DFT results

| crystal | symmetry | method | reflectance (450 nm) [%] | reflectance (550 nm) [%] | reflectance (633 nm) [%] | reflectance (650 nm) [%] |
|---|---|---|---|---|---|---|
| Fe3Hf2Si | #194 | r2SCAN | 55 | 56 | 58 | 58 |
| Sc6As2Se3S | C2/m | r2SCAN | 27 | 22 | 21 | 21 |
| Zr2AuGa | P4/mmm | r2SCAN | 46 | 54 | 55 | 54 |
| Ru2CoHf3 | #123 | r2SCAN | 47 | 48 | 48 | 49 |
| Sr2MgAl3Ge4 | P-4m2 | r2SCAN | 55 | 46 | 43 | 43 |
| Al3Ir2La | #12 | r2SCAN | 47 | 54 | 59 | 59 |
| Sc3Cu2Zn9 | Immm | r2SCAN | 46 | 55 | 68 | 69 |
| AgCu4Hf | #216 | r2SCAN | 56 | 58 | 66 | 67 |
| HfPdPt2 | P4/mmm | r2SCAN | 61 | 60 | 60 | 59 |
| Ga3Cu4NiY2 | #115 | r2SCAN | 46 | 64 | 70 | 70 |
| Ni2ScTh2 | #127 | r2SCAN | 54 | 58 | 61 | 62 |
| CoMoTa | #46 | r2SCAN | 57 | 61 | 64 | 63 |
| Sn6InBa | #38 | r2SCAN | 69 | 71 | 72 | 73 |
| Au2Cu3Si | #8 | r2SCAN | 58 | 63 | 69 | 70 |
| InNbRh2 | #139 | r2SCAN | 56 | 53 | 53 | 53 |
| Sr3Au2Zn9 | Immm | r2SCAN | 64 | 61 | 68 | 69 |
| AlTeSe4 | #10 | r2SCAN+rVV10 | 40 | 38 | 36 | 35 |
| NiAgF4 | #65 | r2SCAN+U | 9 | 10 | 11 | 11 |
| double perovskite IrCeSr2O6 | - | r2SCAN | 17 | 13 | 20 | 22 |
| Al2Ga4Zn | #11 | r2SCAN | 86 | 86 | 86 | 86 |
| In4Pd3Ir | #123 | r2SCAN | 43 | 45 | 49 | 50 |
| NiTi3C | #63 | r2SCAN | 44 | 45 | 55 | 56 |
| La3Al4Si6 | P-3m1 | r2SCAN | 47 | 46 | 43 | 42 |
| GaMg2Ca | #63 | r2SCAN | 71 | 70 | 68 | 68 |